Simulation summary

## Ga<sub>6</sub>NiLa<sub>2</sub>(110) in Fm-3m, No. 225, 6.2 Å thick film
DFT (LDA) results
remark: doubtful: it includes the strain energy of another functional's geometry
surface energy γ: 1.27 J/m2

## Au<sub>2</sub>RhY(100) in I-4m2, No. 119, 8.3 Å thick film
DFT-r2SCAN results
average nearest-neighbor distance ⟨d<sub>NN</sub>⟩: 2.785 angstrom
z<sub>max</sub> − z<sub>min</sub> of the slab's atomic positions: 6.491 angstrom
shortest interatomic distance: 2.712 angstrom

## IrMnSrP<sub>2</sub> in I-4m2, No. 119
BLYP results
density of states within about 0.2 eV of the Fermi energy: 0.524 states/eV per atom

## ordered PtS<sub>1.5</sub>Se<sub>0.5</sub> in P2/m, No. 10, sheet, 1 ML
rMS-RPBEl results
E<sub>vac</sub> − E<sub>CBM</sub>: 4.17 eV

## Cu<sub>2</sub>NiCo in P-6m2, No. 187
LDA+SOC results
density of states within about 0.4 eV of the Fermi energy: 1.121 states/eV per atom
largest on-site spin moment: 1.504 μB
highest atom-resolved orbital moment m<sub>L</sub> in absolute value: 0.063 μB

## VMo<sub>2</sub>ZrS<sub>8</sub> in Imm2, No. 44, tungsten incorporated on the molybdenum sublattice (W<sub>Mo</sub>), substitution level 1/4
DFT-PBEsol results
remark: doubtful: it includes the strain energy of another functional's geometry
ΔE<sub>sub</sub>: 0.01 eV

## L12 FePd3 in Pm-3m, Cu substituting for Pd, 1 in 24
DFT-r2SCAN results
density of states within about 0.4 eV of the Fermi energy: 0.731 states/eV per atom
DOS spin polarization near E<sub>F</sub>: -46.60 %
M<sub>tot</sub> per cell: 34.94 μB
largest on-site spin moment: 3.490 μB

## CdSnGe2O6 in C2/c
DFT-r2SCAN results
computed direct gap E<sub>g</sub>,dir: 1.547 eV

## LaRhGe in I41md, (110) surface, 6.1 Å film
r²SCAN+SOC results
remark: doubtful: it includes the strain energy of another functional's geometry
surface energy γ: 1.01 J/m2

## HfNiGe in Pnma
DFT (LDA) results
density of states within about 0.4 eV of the Fermi energy: 0.407 states/eV per atom

## Pd<sub>3</sub>YBa<sub>2</sub>Sb<sub>4</sub> in C222, No. 21, platinum incorporated on the palladium sublattice (Pt<sub>Pd</sub>) (4-fold site), substitution level 1/9
DFT-HSE06 results
density of states within about 0.4 eV of the Fermi energy: 0.310 states/eV per atom

## NiMnY<sub>2</sub>O<sub>6</sub> in C2/m, No. 12, neutral yttrium vacancy (V<sub>Y</sub>), pure-element reservoirs, 40-atom supercell
DFT-HSE06 results
remark: doubtful: it includes the strain energy of another functional's geometry
formation energy: 13.56 eV

## pentavanadium octasulfide in C2/m, No. 12, gallium incorporated on the sulfur sublattice (Ga<sub>S</sub>) (site 2 of 3), substitution level 1/16
DFT-HSE06 results
density of states within about 0.4 eV of the Fermi energy: 0.018 states/eV per atom
M<sub>tot</sub> per cell: 21 μB
largest on-site spin moment: 2.344 μB

## Ga2SeSTe in Cc, no. 9
SG4 results
bulk elastic modulus: 25 GPa

## SnSb<sub>4</sub>Se<sub>7</sub> in P2<sub>1</sub>/m, No. 11, aluminum incorporated on the tin sublattice (Al<sub>Sn</sub>), substitution level 1/4
DFT-HSE06 results
remark: doubtful: it includes the strain energy of another functional's geometry
ΔE<sub>sub</sub>: -0.07 eV

## Fe<sub>2</sub>Cu<sub>2</sub>Sr<sub>3</sub>As<sub>4</sub> in P-3m1, No. 164
DFT-PBEsol results
density of states within about 0.4 eV of the Fermi energy: 0.533 states/eV per atom
DOS spin polarization near E<sub>F</sub>: -38.57 %
largest on-site spin moment: 2.148 μB

## ordered W<sub>0.5</sub>Mo<sub>0.5</sub>S<sub>1.5</sub>Te<sub>0.5</sub> in Cm, No. 8, sheet, 1 ML
rev-vdW-DF2 results
remark: doubtful
E<sub>vac</sub> − E<sub>CBM</sub>: 4.74 eV

## MoW<sub>2</sub>HfSi<sub>8</sub> in Fmmm, No. 69, arsenic incorporated on the silicon sublattice (As<sub>Si</sub>) (next to 1 Mo, 5 Si and 4 W), substitution level 1/16
DFT-HSE06 results
remark: doubtful: it includes the strain energy of another functional's geometry
ΔE<sub>sub</sub>: 0.57 eV

## Nb2AsP in Pc, Ti substituting for Nb (next to 1 As and 5 P), 1 in 16
DFT-HSE06 results
remark: doubtful: it includes the strain energy of another functional's geometry
ΔE<sub>sub</sub>: 0.16 eV

## strontium orthosilicate in I4/mmm, No. 139
DFT-r2SCAN results
m<sub>e</sub>*: 0.54 m_e

## Ni<sub>3</sub>Cs<sub>2</sub>S<sub>4</sub>(110) in Fmmm, No. 69, 10.1 Å thick film
r²SCAN+rVV10 results
magnetic moment per atom: 0.11 μB/atom

## Zn2HfO4 in C2/m, Ga substituting for Zn, 1 in 10
r²SCAN+D3(BJ)-ATM results
ΔE<sub>sub</sub>: 1.22 eV

## RhMg<sub>2</sub>Sr in Cmcm, No. 63
DFT-PBEsol results
mean atomic volume: 23.7 Å^3/atom

## Mg4ZnCdO6 in C2
DFT-HSE06 results
remark: doubtful: it includes the strain energy of another functional's geometry
ΔH<sub>mix</sub> relative to Mg<sub>2</sub>ZnO<sub>3</sub> (C2/c) and Mg<sub>2</sub>CdO<sub>3</sub> (C2/c): 9.398 meV per atom